| formula | functional | closest Ti-Ti approach [Å] |
|---|---|---|
| hcp-Ti (31-44) twin GB | r2SCAN | 2.51 |